Simulation summary

According to GGA-PBEsol, BaPd2P2 (P4/mmm, tetragonal) has a density of 6.876 g/cm3, an average nearest-neighbor distance ⟨dNN⟩ of 2.616 angstrom, a lattice parameter a of 4.223 angstrom, a c lattice constant of 5.581 angstrom and a mean distance between the phosphorus site and the 6 closest atoms of 2.552 angstrom. Measurements on it find a = 4.256, c = 5.647 Å (CeMg2Si2 type, powder).
At the r²SCAN level, L12 ScGa3 (Pm-3m, cubic) (remark: without LO-TO splitting) shows a highest Γ-point phonon frequency of 257 cm^-1.